With r2SCAN, we obtain for LiNbO3-type zinc metagermanate [R3c, rhombohedral] a me* of 0.25 m₀. Calculations on Mg₃Zn₅O₈ [Pm, monoclinic] with AM05 yield a me* of 0.23 m₀. With rMGGAC, we obtain for KLiNb₂O₆ [R3, rhombohedral] (remark: doubtful) a me* of 2.23 m₀. With WC, we obtain for Mg₂GeSe₄ [I4̄2m, tetragonal] a me* of 0.74 m₀.